| Compound | Space group | System | Method | Remark | Result |
|---|---|---|---|---|---|
| orthorhombic MgZn$_3$S$_4$ | Pmm2 | selenium substituting for sulfur (SeS) (next to 2 Mg and 2 Zn), 1 in 16 | HSE | - | unit-cell edge length a 3.883 angstrom; b lattice parameter 7.788 angstrom; c-axis length 5.498 angstrom; mean dopant–neighbour distance over the 4 closest atoms 2.482 angstrom; ΔV$_{atom}$/V$_{atom}$ 0.874 % |
| LaCuZnGa2 | I-4m2 | neutral Ga vacancy, 25-atom cell, from the pure elements | DFT-LDA | doubtful: it includes the strain energy of another functional's geometry | energy of formation 2.34 eV |
| hexagonal YTaN$_2$ | P6$_3$/mmc | lanthanum substituting for yttrium (LaY), 1 in 8 | GGA-PBEsol | - | substitution energy E$_{sub}$ 1.52 eV |
| trigonal LaZrPd$_2$Sb$_2$ | P$\bar{3}$m1 | - | GGA-PBEsol | - | elastic constant C$_{33}$ 120.2 GPa; elastic constant C$_{44}$ 39.80 GPa; Poisson's ratio (Voigt–Reuss–Hill average) 0.330; isotropic aggregate V$_P$ 4.243 km s⁻¹; polycrystalline transverse sound velocity 2.139 km s⁻¹; Debye temperature from elastic constants 255.4 K |
| hexagonal Hf$_6$GaSb$_2$ | P$\bar{6}$2m | bismuth substituting for antimony (BiSb), 1 in 6 | optB88-vdW | - | DOS within ~0.4 eV of E$_F$ 0.394 states/eV per atom |
| monoclinic MoVPt$_2$Se$_8$ | P2 | 2D sheet, 2 layers | HSE | - | CBM depth below vacuum 4.60 eV |
| monoclinic Ti$_4$MoBi | C2/m | (010) face, 6.8 Å film | r²SCAN | - | surface energy per unit area 1.91 J m-2 |
| orthorhombic CaNi$_2$P$_4$ | Fddd | (100) face, 6.4 Å film | HISS | - | DOS within ~0.2 eV of E$_F$ 0.296 states/eV per atom |
| Na$_2$HfI$_6$ | - | neutral sodium vacancy (VNa) in a sheet, 36-atom cell | r²SCAN | - | work function φ 6.71 eV |
| InAl3B2As6 | P1 | Pb substituting for Al (site 2 of 3), 1 in 6 | GGA-PBEsol | - | substitution energy E$_{sub}$ 2.01 eV |
| Ru2Co3 | Immm | (001) surface, 12.6 Å film | HISS | - | net magnetization 1.88 μB/atom |
| tetragonal Mo$_4$BSi | P4/mcc | (110) face, 8.1 Å film | r²SCAN | - | surface energy per unit area 2.90 J m-2 |